Calculated properties

cubic NiCo6Fe [Fm-3m] by r²SCAN -> E_f 0.00 eV per atom
monoclinic Cs2S2O5 [P21/m] by r²SCAN+rVV10 -> mass density 3.86 g/cm^3, energy above the convex hull of competing phases 97 meV per atom, atomization energy per atom 4.19 eV per atom
Tl2PbS2 [R-3m], temperature: 900, bands: hse06, carriers: holes, doping: 19 by perturbation theory (r²SCAN) -> high-frequency dielectric constant used as input to AMSET 12.9
tetragonal ZrSiO [P4/nmm] by PBEsol -> E_f -1.89 eV per atom